DFT results

Calculations on the MoGe(0 0 1) surface (P213) (10.0 Å film) with PBE yield a mean nearest-neighbour distance of 2.535 Å, a slab thickness between the outermost nuclei of 8.716 Å and a minimum nearest-neighbour distance of 2.502 Å.